First-principles data

a learned potential, on a structure that the potential relaxed and DFT didn't predicts that B2Ni3 (#225) has a MLIP-relaxed volume (no DFT relaxation) of 8.46 Å3/atom, a formation energy from a machine-learning potential on its own relaxed structure without DFT relaxation of -0.219 eV per atom and a ML-potential decomposition energy (negative if stable, structure relaxed by the potential and not by DFT) of 59 meV/atom.

a learned potential, on a structure that the potential relaxed and DFT didn't predicts that As2LaMo6S6 (#148) has a MLIP-relaxed volume (no DFT relaxation) of 18.50 Å3/atom, a formation energy from a machine-learning potential on its own relaxed structure without DFT relaxation of -0.769 eV per atom and a ML-potential decomposition energy (negative if stable, structure relaxed by the potential and not by DFT) of 187 meV/atom.

a learned potential, on a structure that the potential relaxed and DFT didn't gives Li4O5Sb (#2) a MLIP-relaxed volume (no DFT relaxation) of 9.90 Å3/atom, a formation energy from a machine-learning potential on its own relaxed structure without DFT relaxation of -1.955 eV per atom and a ML-potential decomposition energy (negative if stable, structure relaxed by the potential and not by DFT) of 75 meV/atom.

a learned potential, on a structure that the potential relaxed and DFT didn't predicts that MoO12P2Zr2 (#19) has a MLIP-relaxed volume (no DFT relaxation) of 16.46 Å3/atom, a formation energy from a machine-learning potential on its own relaxed structure without DFT relaxation of -2.869 eV per atom and a ML-potential decomposition energy (negative if stable, structure relaxed by the potential and not by DFT) of 27 meV/atom.

a learned potential, on a structure that the potential relaxed and DFT didn't predicts that Na3O4P (#186) has a MLIP-relaxed volume (no DFT relaxation) of 13.50 Å3/atom, a formation energy from a machine-learning potential on its own relaxed structure without DFT relaxation of -2.444 eV per atom and a ML-potential decomposition energy (negative if stable, structure relaxed by the potential and not by DFT) of 34 meV/atom. Measurements on Na3O4P (tetragonal, P-421c) find a formation enthalpy of -1917 kJ/mol, or -2.484 eV/atom (298 K).

a learned potential, on a structure that the potential relaxed and DFT didn't predicts that BCa2Pd2Rh (#12) has a MLIP-relaxed volume (no DFT relaxation) of 16.12 Å3/atom, a formation energy from a machine-learning potential on its own relaxed structure without DFT relaxation of -0.357 eV per atom and a ML-potential decomposition energy (negative if stable, structure relaxed by the potential and not by DFT) of 281 meV/atom.

a learned potential, on a structure that the potential relaxed and DFT didn't gives BeNa2O8Si3 (#81) a MLIP-relaxed volume (no DFT relaxation) of 12.12 Å3/atom, a formation energy from a machine-learning potential on its own relaxed structure without DFT relaxation of -2.981 eV per atom and a ML-potential decomposition energy (negative if stable, structure relaxed by the potential and not by DFT) of 14 meV/atom.

a learned potential, on a structure that the potential relaxed and DFT didn't predicts that KFeI4 (P4/nbm) has a MLIP-relaxed volume (no DFT relaxation) of 41.22 Å3/atom.

a learned potential, on a structure that the potential relaxed and DFT didn't gives Ni3MoO6 (C2/m) a MLIP-relaxed volume (no DFT relaxation) of 10.27 Å3/atom, a formation energy from a machine-learning potential on its own relaxed structure without DFT relaxation of -1.414 eV per atom and a ML-potential decomposition energy (negative if stable, structure relaxed by the potential and not by DFT) of 154 meV/atom.

a learned potential, on a structure that the potential relaxed and DFT didn't gives Y2PtSn (Amm2) a MLIP-relaxed volume (no DFT relaxation) of 24.12 Å3/atom, a formation energy from a machine-learning potential on its own relaxed structure without DFT relaxation of -1.039 eV per atom and a ML-potential decomposition energy (negative if stable, structure relaxed by the potential and not by DFT) of 55 meV/atom.

a learned potential, on a structure that the potential relaxed and DFT didn't gives MgN4Nb2 (#227) a MLIP-relaxed volume (no DFT relaxation) of 12.02 Å3/atom, a formation energy from a machine-learning potential on its own relaxed structure without DFT relaxation of -0.944 eV per atom and a ML-potential decomposition energy (negative if stable, structure relaxed by the potential and not by DFT) of 102 meV/atom.

a learned potential, on a structure that the potential relaxed and DFT didn't gives Sc2NiSi2 (P4/mbm) a MLIP-relaxed volume (no DFT relaxation) of 15.79 Å3/atom, a formation energy from a machine-learning potential on its own relaxed structure without DFT relaxation of -0.794 eV per atom and a ML-potential decomposition energy (negative if stable, structure relaxed by the potential and not by DFT) of 73 meV/atom.

a learned potential, on a structure that the potential relaxed and DFT didn't gives Br2CCu2O3 (#13) a MLIP-relaxed volume (no DFT relaxation) of 15.54 Å3/atom, a formation energy from a machine-learning potential on its own relaxed structure without DFT relaxation of -0.855 eV per atom and a ML-potential decomposition energy (negative if stable, structure relaxed by the potential and not by DFT) of 55 meV/atom.

a learned potential, on a structure that the potential relaxed and DFT didn't gives La3HfSiN3S4 (P63) a MLIP-relaxed volume (no DFT relaxation) of 19.50 Å3/atom, a formation energy from a machine-learning potential on its own relaxed structure without DFT relaxation of -1.748 eV per atom and a ML-potential decomposition energy (negative if stable, structure relaxed by the potential and not by DFT) of 354 meV/atom.

a learned potential, on a structure that the potential relaxed and DFT didn't predicts that AsCa2CoN (#63) has a MLIP-relaxed volume (no DFT relaxation) of 18.99 Å3/atom, a formation energy from a machine-learning potential on its own relaxed structure without DFT relaxation of -0.737 eV per atom and a ML-potential decomposition energy (negative if stable, structure relaxed by the potential and not by DFT) of 167 meV/atom.

a learned potential, on a structure that the potential relaxed and DFT didn't gives NaBeN (Cmce) a MLIP-relaxed volume (no DFT relaxation) of 10.76 Å3/atom, a formation energy from a machine-learning potential on its own relaxed structure without DFT relaxation of -0.713 eV per atom and a ML-potential decomposition energy (negative if stable, structure relaxed by the potential and not by DFT) of -27 meV/atom.